| Formula | System | Method | Remark | Result |
|---|---|---|---|---|
| SiMe3Cl adsorbed on AlN(0001), with NH2 on three in four of the top Al atoms and NH3 on the rest | non-dissociative adsorption, θ = 1.00 nm⁻² | r2SCAN+rVV10 | not checked against measurements; the slab has an unscreened polarization field | adsorption energy (negative if bound) -0.42 eV |
| V_O–Cl complex near the a-SiO2/a-InGaZnO4 interface, model 2 | 1.2 angstroms inside the InGaZnO4 (amorphous) from interface 1 | HSE06 | one site in one model; not checked against measurements | binding energy (positive if bound) relative to a free Cl atom (charge +1 before and after) 4.10 eV |
| bare W(110) | reaction imidazole → N2C3H3* + H* (by N-H scission), 1.13 nm² cell | r2SCAN+rVV10 | - | N-H distance at the transition state (a bond that the reaction breaks) 1.37 Å; lower bound on the transition state's imaginary frequency 1423 cm-1; zero-point correction to the transition-state energy (relative to the separated reactants) -0.25 eV |
| SiFN(CH3)2 dissociation into N(CH3)2 and SiF on the Si-terminated (011) surface of MnP-type RhSi (lattice axes b < a < c) | - | harmonic transition-state theory on rev-vdW-DF2 | this method missed its lab check on barriers | log10 of the forward rate constant in s⁻¹ (200 °C) 7.0; log10 of the forward rate constant in s⁻¹ (300 °C) 8.2; log10 of the forward rate constant in s⁻¹ (400 °C) 9.0 |
| vacuum-separated HfO2 (100) slab containing 6 cation planes and constructed from the non-centrosymmetric orthorhombic structure (space group Pca2_1) | bulk P along [001], H2O surface density of 3 per 25 Å² on each of the two faces | r2SCAN+rVV10 | not checked against measurements; some molecules are loosely bound and turn easily; sensitive to the arrangement of H | mean cation Bader charge in cation layer 1 (counted from the face with the higher vacuum level) 2.68 e; mean cation Bader charge in cation layer 2 (counted from the face with the higher vacuum level) 2.66 e; mean cation Bader charge in cation layer 3 (counted from the face with the higher vacuum level) 2.66 e; mean cation Bader charge in cation layer 4 (counted from the face with the higher vacuum level) 2.66 e; mean cation Bader charge in cation layer 5 (counted from the face with the higher vacuum level) 2.66 e; mean cation Bader charge in cation layer 6 (counted from the face with the higher vacuum level) 2.68 e |
| a-SiCN:H with 39 at.% H (modeled as Si36N22C28H54) | reaction Si-H + CH3OH → Si-OCH3 + H2 of one molecule with one Si-H bond, at one 1.5 Å bond picked for a low transition state, with the attacked Si bonded to 2 H, 1 N and 1 C, and the leaving H to 1 Si, at the transition state | r2SCAN+rVV10 | the glass is a bond-switching model | imaginary wavenumber with the rest of the glass held still 945 cm-1; distance from the attacked Si to the leaving H 1.82 Å; distance from the attacked Si to the molecule's O 1.86 Å; distance from the molecule's O to the transferred H 1.10 Å; distance from the leaving H to the transferred H 1.18 Å |
| the gas-phase dissociative ionization e⁻ + SiCl4(PMe3) → SiCl4⁺ + PMe3 + 2 e⁻ | - | PBE0-D3(BJ)//ωB97X-D3(BJ) | not checked against measurements | thermochemical threshold energy at 0 K 11.53 eV |
| diamond cubic Si | Ir_{i}, charge 0, spin 1/2, about Cs symmetry, nucleus: Si with 4 Si at 2.33 to 2.37 Å, 2.33 Å from the atom with the most spin | DD-PBE0 on HSE06 geometries | - | net spin on the atom (in its Voronoi cell) 0.012 electrons |
| polar Pca2₁ phase of ZrO2 with 3.12 cat.% Mg and compensating vacancies on 1.56% of O sites | (001)-oriented film at +3% biaxial strain, single Zr31MgO63 special quasirandom structure | PBEsol | not checked against measurements | lattice constant a 5.405 Å; lattice constant b 5.200 Å; lattice constant c 4.998 Å |
| amorphous SiO2 with 4.1 OH per nm², carrying the product of O-H* + Mo(C6H6)2 → O-Mo(C6H6)(C6H6·H)* | reaction Mo(C6H6)(C6H6·H)* + H2 → MoH(C6H6)(C6H6·H)* + H* (with that H on an atom that held the fragment, and then MoC12H14 leaves to the gas), 1.45 nm² slab cell, gas phase at 10 Pa | transition-state theory on ωB97M-V//r2SCAN+rVV10 | not checked against measurements; a lower path may exist; one patch of a glass that a learned potential made; the precursor's own reaction is doubtful; the slab has a lower form; with estimated vibrations | Arrhenius activation energy of the reaction from the adsorbed state (250 °C) 0.68 eV; log10 of the rate constant of the reaction from the adsorbed state in s⁻¹ (250 °C) 5.2; log10 of the reverse rate constant in s⁻¹ (250 °C) 6.9; log10 of the reaction probability per collision (250 °C) -8.7 |
| gaseous MnO(OH) | name: hydroxooxomanganese | ωB97M-V without VV10//ωB97X-D3(BJ) | not checked against measurements; spin-contaminated | mean static electronic polarizability 5.63 Å³ |
| Mn substituting for Ni at the Σ5 (310)[001] symmetric tilt grain boundary in NiAl with the CsCl structure | areal solute density 1/0.78 nm⁻² | PBEsol | not checked against measurements | Rice-Wang change in the work of separation per solute atom (negative if embrittling) (solute at its most stable site on either fracture surface) -0.22 eV |
| H atom transfer from adsorbed H2O to the Si-terminated TaSi2(10-12) surface, leaving OH* | - | optB88-vdW//rev-vdW-DF2 | not checked against measurements | reaction energy (each species adsorbed separately) -1.05 eV |
| dissociation of gaseous HOCH2CH2OH⁺ into isomerized HOCH2CH2O⁺ and atomic H | parent molecule: ethylene glycol | ωB97M-V//ωB97X-D3(BJ) | not checked against measurements | dissociation energy at 0 K 1.32 eV |
| gas-phase dissociative ionization e⁻ + GeMe2(OMe)2 → GeMe(OMe)2 + CH3⁺ + 2 e⁻ | - | B2GP-PLYP-D3(BJ)//ωB97X-D3(BJ) | not checked against measurements | thermochemical threshold energy at 0 K 13.18 eV |
| an extra Mg atom in organosilicate glass (SiCOH) with CH2 as a quarter of its bridges | charge 0, mean over cells | DD-PBE0 on r2SCAN geometries | not checked against measurements; the glass is a bond-switching model; a lower path may be missing | barrier to migrate 10 Å from its lowest site 2.45 eV |